{"formula": "carborundum", "sg": "F-43m", "case": "Ga substituting for Si at the Si core of a 90° Shockley partial, Burgers vector 1/6⟨112⟩, line along ⟨110⟩, glide plane (111), core structure: glide set, with the double-period reconstruction, one defect per 12.3 Å of line", "xc": "dielectric-dependent r2SCAN hybrid on r2SCAN geometries", "remark": "the same calculation in r2SCAN missed its lab check in Si", "defect–dislocation binding energy at midgap EF, q = +1 at the core and q = -1 in the bulk, positive for attraction [eV]": 1.01}
{"formula": "protolytic elimination of HF from NbF5 + HBr to form NbBrF4 in the gas phase", "xc": "ωB97M-V//ωB97X-D3(BJ)", "remark": "this method missed its lab check on activation energies; the saddle lies below the separated products", "activation enthalpy at 298 K relative to the separated reactants on the singlet surface [kJ mol⁻¹]": 28.8}
{"formula": "five-coordinate site of GaF3(01-12)", "case": "reaction Ga(PEt3)* + 3 F* → Ga vacancy + GaF3(PEt3)(g) at a top Ga atom (originally bonded to 5 F), 2.01 nm² surface cell", "xc": "rev-vdW-DF2//r2SCAN+rVV10", "remark": "not checked against measurements; a state may be metastable", "energy change on desorption of the etch product [eV]": 4.24}
{"formula": "CdTe (F-43m) with As on 3.12% of the Te sites (4.5×10²⁰ cm⁻³)", "case": "periodic array of neutral dopants, at the undoped r2SCAN+rVV10 lattice, no spin-orbit coupling", "xc": "TASK on r2SCAN geometries", "remark": "not checked against measurements", "band velocity renormalization v/v_undoped at the Fermi surface (corrected for Brillouin-zone folding)": 0.98, "Fermi-surface spectral weight of the unfolded band [%]": 85, "As contribution to the band at the Fermi level [%]": 8.0, "projected weight of the undoped band on the atom to be replaced, at the Fermi surface [%]": 2.6}
{"formula": "a regular Si-Si bond with added N near the interface of SiO2 on Si(001) (model 3)", "case": "1.6 Å into the Si from interface 1", "xc": "HISS", "remark": "one site in one model; the defect moves or rebonds away from this site; its rebonding leaves an atom further out short of a bond; the same calculation in HSE06 missed its lab check", "ε(+1/-1) − E_VBM, Si [eV]": 1.28}
{"formula": "SiO2 on strained Si0.75Ge0.25(110), lattice-matched in-plane to Si", "case": "Si dangling bond (backed by three Si, a centre of the Pb family) near the interface, 0.9 Å into the Si0.75Ge0.25 from interface 1, total charge 0, reaction: Si-H + H′2 → Si-H′ + HH′", "xc": "r²SCAN", "remark": "one path at one site in one model; the same calculation in HSE06 missed its lab check", "energy of the initial state with respect to a lone neutral passivated site and a free H2 molecule [eV]": 0.02, "ΔETS relative to a lone neutral passivated DB and H2 gas [eV]": 2.63, "E_final − [E(isolated neutral passivated site) + E(H2, gas)] [eV]": 0.04}
{"formula": "H-covered Ge(110) with one adatom bound to each topmost Ge", "case": "etch step (*Ge)(*GeH)2Ge• + CH2F2(g) → (*Ge)(*GeH)2GeF + CH2F(g) (the dangling bond taking F from CH2F2), 1.36 nm² surface cell", "xc": "transition-state theory on HSE06-D3(BJ)//r2SCAN+rVV10", "remark": "this method missed its lab check on barriers; semilocal DFT tends to lower or remove radicals' barriers", "log₁₀ of the barrier-crossing rate (s⁻¹ per free site) from the gas phase at 25 °C and 1 Torr": -18.1, "log₁₀ of the barrier-crossing rate (s⁻¹ per free site) from the gas phase at 250 °C and 1 Torr": -9.0, "log₁₀ of the barrier-crossing rate (s⁻¹ per free site) from the gas phase at 600 °C and 1 Torr": -3.9, "common logarithm of the rate coefficient in s⁻¹ for crossing the barrier from the adsorbed state at 25 °C": -10.4, "common logarithm of the rate coefficient in s⁻¹ for crossing the barrier from the adsorbed state at 250 °C": -0.5}
{"formula": "a-SiO2 with 1.4 free OH/nm²", "case": "ligand transfer O* + BBr3 → O-BBr2* + Br*, which hands Br to a top Si atom (originally bonded to 4 O), 1.45 nm² surface cell", "xc": "transition-state theory on RPBE//r2SCAN+rVV10", "remark": "not checked against measurements; one patch of a glass that a learned potential made; the site is in a strained three-membered ring; the surface is metastable, as it has a lower form; this method's largest rise lies between other states", "log10 r (r in s⁻¹ per free site) from the gas phase at 1 Torr, 150 °C": -6.3, "log10 r (r in s⁻¹ per free site) from the gas phase at 1 Torr, 250 °C": -4.9, "log10 r (r in s⁻¹ per free site) from the gas phase at 1 Torr, 350 °C": -3.9}
{"formula": "cation–anion co-doped tetragonal ZrO2 (P42/nmc) with Sc on 3.12% of cation sites and Cl on 1.56% of anion sites", "case": "unstressed, disorder represented by a single Zr31ScO63Cl quasirandom cell", "xc": "r²SCAN", "remark": "not checked against measurements; the tetragonal cell has distorted in this method", "shortest cell edge in the pseudocubic setting [Å]": 5.126, "bpc (apc ≤ bpc ≤ cpc) [Å]": 5.136, "maximum pseudocubic lattice parameter [Å]": 5.290}
{"formula": "h-boron nitride", "case": "Mg incorporated on the B sublattice paired with the H interstitial (Mg_{B}–H_{i}), at the measured lattice, charge -1, spin 1/2, about Cs symmetry, nucleus: N with 3 B at 1.43 to 1.48 Å, 1.48 Å from the atom with the most spin, mean of 2 alike", "xc": "HSE", "remark": "this charge is never the stable one", "principal component of A(¹⁴N) with the smallest absolute value [MHz]": 8.05, "intermediate-magnitude principal value of the ¹⁴N hyperfine tensor [MHz]": 8.27, "principal ¹⁴N hyperfine coupling constant of largest magnitude [MHz]": 14.0, "core contribution to A_iso(¹⁴N) [MHz]": -1.23}
{"formula": "bond-breaking step that turns adsorbed CH2C(O)CHC(CH)O into adsorbed CH2CCHC(CH)O plus oxygen adatom on Al/Ru-terminated RuAl(110)", "xc": "rev-vdW-DF2", "remark": "not checked against measurements", "surface reaction energy ΔE, each adsorbate in its own cell [eV]": -0.40}
{"formula": "ordered Sc0.125Al0.875N", "sg": "Cm", "case": "Ca incorporated on the Al sublattice (Ca_{Al}), chemically ordered alloy, 2a site, 4 N neighbors, mean bond length 1.91 Å, elemental reservoirs", "xc": "rev-vdW-DF2 with HSE06 band edges", "remark": "not converged with the cell's size; not checked against measurements", "ΔHf (EF = E_VBM + Eg/2) [eV]": 2.25, "most stable charge state with the Fermi level at midgap [e]": -1}
{"formula": "C dangling bond with three Si neighbors and an added F atom near the 4H-SiC(11-20)/SiO2 interface", "case": "d = 0.9 Å into 4H-SiC from interface 2", "xc": "HSE", "remark": "one site in one model; the site was built around H, so may be tight; a lower structure may be missing; the passivant doesn't stay bonded at the defect; the defect moves or rebonds away from this site; its depth differs with its charge; not checked against measurements", "fluorine binding energy (positive when bound, relative to the free atom) for a charge-conserving reaction at q = -1 [eV]": 3.12}
{"formula": "amorphous In-Ga-Zn oxide (In:Ga:Zn = 2:1:3)", "case": "O atom (bonded to 3 In; 2.67 Å from the defect) at interstitial H (charge -1; as H on metal; nearest metals In at 1.9 Å, In at 2.0 Å, In at 3.0 Å, Zn at 3.5 Å and Zn at 3.6 Å)", "xc": "r²SCAN", "remark": "not checked against measurements; a learned potential made the glass; usually not the lowest form at this charge; includes a lasting rearrangement of the glass; without the cell's charged background, about 0.2 eV higher per unit of positive charge; with the core hole its sign may differ", "initial-state chemical shift of the O 1s binding energy from its mean in the defect-free film [eV]": -0.52, "initial-state chemical shift of the O 1s XPS binding energy from the same atom's defect-free value [eV]": -0.33}
{"formula": "reaction Co(tmeda)Cl2* + Si* → Co(tmeda)Cl* + SiCl* on Co/Si-terminated CoSi2(110)", "case": "tmeda: tetramethylethylenediamine", "xc": "harmonic transition-state theory on r2SCAN+rVV10//rev-vdW-DF2", "remark": "the same calculation in rev-vdW-DF2 missed its lab check on barriers", "log10 of the forward rate constant in site⁻¹ s⁻¹ at 200 °C and unit coverages": 12.2, "log10 of the forward rate constant in site⁻¹ s⁻¹ at 300 °C and unit coverages": 12.4, "log10 of the forward rate constant in site⁻¹ s⁻¹ at 400 °C and unit coverages": 12.5, "log10 of the reverse reaction rate per site in s⁻¹ at unit coverages and 300 °C": 1.7}
{"formula": "ordered Ga0.75Al0.25P", "sg": "P-43m", "case": "B incorporated on the P sublattice (B_{P}), chemically ordered alloy", "xc": "r²SCAN", "minimum B–Ga interatomic distance in charge state 0 [Å]": 2.11, "B dopant offset from the lattice site at q = 0 [Å]": 0.07, "minimum B–Ga interatomic distance in charge state -1 [Å]": 2.08, "B dopant offset from the lattice site at q = -1 [Å]": 0.09}
{"formula": "Cu Σ5 (001) twist GB (fcc) with Y", "case": "segregation site: most compressed Cu, boundary area per solute atom = 0.64 nm²", "xc": "r²SCAN", "remark": "this method missed its lab check", "solute binding energy relative to a substitutional site in bulk Cu, negative if bound [eV]": -1.27}
{"formula": "gaseous RuH(cyclo[NSiH2NHSiH2])(chd)(CO)2", "case": "chd: 1,3-cyclohexadiene", "xc": "ωB97X-D3(BJ)", "dipole moment [D]": 5.35}
{"formula": "bare monoclinic HfO2(-111)", "case": "band of the antisymmetric Si-C stretch of CH3 bonded to Si (mixed with the rock of CH3 bonded to Si; 2 modes per cell) at the reacting site after the step SiMe3(NMe2) → SiMe3* + NMe2*, 1.3 nm² cell", "xc": "rev-vdW-DF2", "remark": "the product may have lower forms", "average length of the stretching bonds [Å]": 1.877}
{"formula": "reaction Ti(N(CH3)2)3(Cp)* → Ti(CH3NCH2)(N(CH3)2)2(Cp)* + H* on Si/Ti-terminated C54-TiSi2(131) (axes a < b < c)", "xc": "harmonic transition-state theory on RPBE//rev-vdW-DF2", "remark": "a bond is so stretched that an adsorbate may be little more than its pieces; the barrier may be too low, as DFT didn't follow the whole path", "log10 of the reverse reaction rate per site in s⁻¹ at unit coverages and 300 °C": 5.4}
{"formula": "TiSi2O6 in the amorphous state", "case": "one CH4 molecule, at one cell's bottleneck, in a ring of 3 Ti, 4 Si and 7 O atoms, centred 2.17 Å from the nearest atom of the undisturbed glass, closest contact H to O 2.09 Å", "xc": "PBE0-D3(BJ) on r2SCAN+rVV10 geometries", "remark": "not checked against measurements; a learned potential made the glass", "overall permeation barrier along the optimal minimum-energy path (MEP) through the glass, referenced to the isolated gas species [eV]": 1.85}
{"formula": "the gas-phase ligand exchange MoF5 + SiH(CH3)3 → MoHF4 + SiF(CH3)3", "xc": "ωB97M-V//ωB97X-D3(BJ)", "remark": "not checked against measurements", "enthalpy of reaction at 298 K [kJ mol⁻¹]": -70.4, "reaction Gibbs energy ΔrG at 100 °C and 1 bar [kJ mol⁻¹]": -69.9, "reaction Gibbs energy ΔrG at 200 °C and 1 bar [kJ mol⁻¹]": -70.1, "reaction Gibbs energy ΔrG at 300 °C and 1 bar [kJ mol⁻¹]": -70.4, "reaction Gibbs energy ΔrG at 400 °C and 1 bar [kJ mol⁻¹]": -70.8}
{"formula": "cubic yttrium sesquioxide", "sg": "Ia-3", "case": "Ca incorporated on the Y sublattice (Ca_{Y}), Y site with 6 O ligands, mean bond length 2.28 Å, net spin moment 1 μB when the charge is 0 and 0 μB when it is -1", "xc": "HISS", "remark": "the same atoms are lower as another defect; from an extrapolated curve; such values missed their lab check", "reorganisation energy λ for q = 0, starting at the q = -1 equilibrium geometry [eV]": 1.30, "Huang–Rhys S of the final charge state 0 after a vertical transition at the geometry of charge state -1": 36}
{"formula": "elemental ruthenium", "sg": "P63/mmc", "case": "(11-20) equi-biaxial tensile straining with free Poisson relaxation perpendicular to the plane", "xc": "r²SCAN", "remark": "past the first instability in r2SCAN", "stored elastic energy when biaxially strained by 8% [meV atom⁻¹]": 310.9, "stored elastic energy when biaxially strained by 10% [meV atom⁻¹]": 457.9, "stored elastic energy when biaxially strained by 12% [meV atom⁻¹]": 619.2, "stored elastic energy when biaxially strained by 14% [meV atom⁻¹]": 788.2, "stored elastic energy when biaxially strained by 15% [meV atom⁻¹]": 873.3, "stored elastic energy when biaxially strained by 16% [meV atom⁻¹]": 952.6}
{"formula": "amorphous oxide of In and Ga in the atomic ratio 3:1", "case": "In atom (bonded to 5 O; 3.88 Å from the defect) at interstitial H (charge -1; as a hydroxyl; nearest metals Ga at 2.4 Å, In at 2.4 Å, In at 2.5 Å, In at 2.7 Å and In at 3.5 Å)", "xc": "HSE06 on r2SCAN geometries", "remark": "such values missed their lab check, which had only other elements; a learned potential made the glass; metals trap two of the electrons, and in HSE06 such forms are almost never as stable as charge +1; includes a lasting rearrangement of the glass", "¹¹⁵In quadrupolar coupling constant C_Q [MHz]": 324}
{"formula": "gaseous La(NHMe)3", "case": "name: tris(methylamido)lanthanum", "xc": "ωB97X-D3(BJ)", "energy of zero-point vibrations [eV]": 4.315}
{"formula": "SiO2 on Si0.5Ge0.5(001) strained to Si", "case": "Si dangling bond (backed by two Si and one Ge, a centre of the Pb family) near the interface, 0.9 Å into the Si0.5Ge0.5 from interface 1, total charge 0, reaction: Si• + HCl → Si-Cl + H", "xc": "LC-ωPBE + transition-state theory with a kT/h prefactor", "remark": "one path at one site in one model; a route with other bond changes is lower; the released atom ends up bonded, not free; not checked against measurements", "log₁₀ of the forward reaction rate (s⁻¹) including zero-point energy at 125 °C": 4.6, "log₁₀ of the forward reaction rate (s⁻¹) including zero-point energy at 400 °C": 8.2}
{"formula": "TiN(111) terminated by a full NH layer at the next N lattice sites", "case": "reaction N-H* + ZrCp(NMe2)3 → N-Zr(C5H5)(NMe2)2* + HNMe2 (first ligand exchange), 0.93 nm² surface cell", "xc": "r2SCAN+rVV10", "remark": "this method missed its lab check on barriers; a lower path may exist; crowded by its periodic images", "activation barrier from the adsorbed state [eV]": 1.47, "TS energy vs. separated reactants [eV]": 0.51, "barrier for the back reaction of the adsorbed products [eV]": 0.13}
{"formula": "β-Ga2O3", "sg": "C2/m", "case": "S on O's site, on the O site with 3 Ga neighbours at a mean 1.91 Å, net spin 0 μB at charge +4 and 1 μB at charge +3, in a metastable form at charge +4", "xc": "HSE", "remark": "it has rearranged away from the named sites; the same atoms are lower as another defect; one charge is never the lowest (negative U)", "mass-weighted displacement ΔQ between charge states +4 and +3 [amu^½ Å]": 6.22, "ΔR_max between charge states +4 and +3 [Å]": 0.61}
{"formula": "carbon on oxygen's site in a stack of monoclinic HfO2(001) sandwiched between TiN(111) electrodes", "case": "1.4 Å from the outermost atomic plane of the electrode at interface 1, coordinated by 2 Hf and 1 Ti, 6.3×10¹³ cm⁻²", "xc": "r²SCAN", "remark": "one site in one model; the defect moves or rebonds away from this site; not checked against measurements", "defect formation energy at the Fermi energy of the electrode relative to graphite and O2 molecules [eV]": 4.83}
{"formula": "the aqueous conversion of [Hf(C2O4)(OH)(H2O)4]⁺ (pentagonal bipyramidal, singlet, ligand bound by 2 carboxyl O) to [Hf(C2O4)(OH)(H2O)5]⁺ (dodecahedral, singlet, ligand bound by 2 carboxyl O)", "case": "balanced by liquid water; ligand, in any protonation state: oxalate", "xc": "ωB97M-V/SMD//B3LYP-D4 with no outer waters", "remark": "not checked against measurements", "change in standard Gibbs free energy at 25 °C [kJ mol⁻¹]": 12.7}
{"formula": "Zn(C2H5)2* dissociation into Zn(C2H5)* and C2H5* on W(110)", "xc": "harmonic transition-state theory on RPBE//rev-vdW-DF2", "remark": "it probably has a faster way to split", "log10(kf/s⁻¹) at 200 °C": 12.8, "log10(kf/s⁻¹) at 300 °C": 12.7, "log10(kf/s⁻¹) at 400 °C": 12.7, "log10 of the reverse reaction rate per site in s⁻¹ at unit coverages and 300 °C": 4.9, "log10 of the probability of reaction per surface impingement from the gas at 300 °C": -0.2}